Calculated properties

La4Pt3Te in P6_3/mmc was studied in r²SCAN+rVV10 (remark: with spin-orbit coupling), where its energy above competing phases equals 46 meV/atom.
KIn2Sb2 in C2/m was studied in r²SCAN+rVV10 (remark: with spin-orbit coupling), where its energy above competing phases equals 41 meV/atom.
Within r2SCAN, ScOsP in P-62m (remark: with spin-orbit coupling) is found to have an energy above competing phases of 53 meV/atom.
Bi2SeS2 in R-3m was studied in r2SCAN (remark: with spin-orbit coupling), where its energy above competing phases equals 46 meV/atom.
Within HSE06+D3, CdAlBiTe in R3m (remark: with spin-orbit coupling) is found to have an energy above competing phases of 57 meV/atom.
Within optB86b-vdW, SbTe2 in C2/m (remark: with spin-orbit coupling) is found to have an energy above competing phases of 41 meV/atom.
Rb2InGe4As7 in Cm was studied in r²SCAN+rVV10, where its energy above competing phases equals -1 meV/atom.
Pd2AuBi in Fm-3m was studied in r2SCAN (remark: with spin-orbit coupling), where its energy above competing phases equals 53 meV/atom.